DFT results

Task: estimate the PBEsol on HSE06 geometries result for a Si dangling bond (backed by three O) with added OH (charge 0; 4.5 Å into the amorphous SiO2 from the interface; nearest its centre are O at 0.5 Å, H at 1.0 Å and Si at 1.3 Å) in a stack of SiO2 on Si0.75Ge0.25(110) pseudomorphic to Si (remark: atoms' shifts narrowly missed their lab check; one small model of the interface).
Answer: defect-induced initial-state ΔEB(Si 2p) for one atom at a distance of 1.3 Å from the defect center 0.13 eV, defect-induced initial-state ΔEB(O 1s) for one atom at a distance of 2.2 Å from the defect center -0.05 eV, defect-induced initial-state ΔEB(O 1s) for one atom at a distance of 2.4 Å from the defect center -0.11 eV, defect-induced initial-state ΔEB(O 1s) for one atom at a distance of 2.5 Å from the defect center -0.12 eV, defect-induced initial-state ΔEB(O 1s) for one atom at a distance of 2.7 Å from the defect center 0.43 eV and defect-induced initial-state ΔEB(O 1s) for one atom at a distance of 3.2 Å from the defect center -0.16 eV

Task: estimate the PBEsol on HSE06 geometries result for a Si vacancy (charge 0; 4.9 Å into the Si0.5Ge0.5 from the interface; nearest its centre are Si at 2.0 Å, Si at 2.0 Å and Ge at 2.1 Å) in a stack of pseudomorphic Si0.5Ge0.5 layer on the Si(001) substrate (remark: atoms' shifts narrowly missed their lab check; one small model of the interface).
Answer: defect-induced Si 2p BE shift without final-state effects (mean of 2 atoms 2.0 Å from the defect center) 0.45 eV, defect-induced Ge 2p BE shift without final-state effects (mean of 2 atoms 2.1 Å from the defect center) 0.04 eV, defect-induced initial-state ΔEB(Si 2p) for one atom at a distance of 3.5 Å from the defect center 0.33 eV, defect-induced initial-state ΔEB(Ge 2p) for one atom at a distance of 3.5 Å from the defect center 0.12 eV, defect-induced Ge 2p BE shift without final-state effects (mean of 2 atoms 3.6 Å from the defect center) 0.11 eV and defect-induced initial-state ΔEB(Si 2p) for one atom at a distance of 3.8 Å from the defect center -0.06 eV

Q: What does PBEsol on HSE06 geometries give for an O vacancy with added 2 F (charge 0; 0.2 Å into the Si0.75Ge0.25 from the Si0.75Ge0.25/SiO2 interface at the channel's upper face; nearest its centre are Si at 1.0 Å, F at 1.4 Å and O at 1.7 Å) in a stack of HfO2/SiO2 on Si0.75Ge0.25(001) strained to Si (remark: atoms' shifts narrowly missed their lab check; one small model of the interface; the alloy is an ordered stand-in)?
A: The defect-induced initial-state ΔEB(Si 2p) for one atom at a distance of 5.3 Å from the defect center is 0.01 eV.

Task: estimate the PBEsol on HSE06 geometries result for interstitial H (charge 0; spin moment 1 μB; 1.3 Å into the amorphous SiO2 from the Si/SiO2 interface at the channel's upper face; nearest its centre are H at 0.0 Å, Si at 1.5 Å and O at 2.5 Å) in a stack of ZrO2/SiO2/(001) Si heterostructure (remark: atoms' shifts narrowly missed their lab check; one small model of the interface).
Answer: defect-induced Si 2p BE shift without final-state effects (mean of 2 atoms 3.6 Å from the defect center) 0.04 eV

Task: estimate the PBEsol on HSE06 geometries result for an O vacancy (charge 0; 1.7 Å into the amorphous SiO2 from the interface at the N face (000-1) of GaN; nearest its centre are Ga at 1.3 Å, Si at 1.4 Å and O at 2.4 Å) in a stack of SiO2 on polar-face GaN (remark: atoms' shifts narrowly missed their lab check; one small model of the interface).
Answer: defect-induced initial-state ΔEB(Si 2p) for one atom at a distance of 3.4 Å from the defect center 0.03 eV, defect-induced initial-state ΔEB(Si 2p) for one atom at a distance of 3.5 Å from the defect center 0.08 eV, defect-induced N 1s BE shift without final-state effects (mean of 2 atoms 3.7 Å from the defect center) -0.03 eV and defect-induced initial-state ΔEB(Ga 2p) for one atom at a distance of 3.7 Å from the defect center -0.01 eV